Computed values

tetragonal (P42/nmc) Hf0.5Zr0.5O2, clamped to the polar phase's (101) plane at +1% biaxial strain, in its own lowest orientation, one quasi-random Hf16Zr16O64 cell
functional: r²SCAN+rVV10
Hf effective coordination number: 6.5
mean bond length at Hf sites: 2.139 Å
Zr effective coordination number: 6.6
mean bond length at Zr sites: 2.153 Å
O effective coordination number: 3.3
mean bond length at O sites: 2.146 Å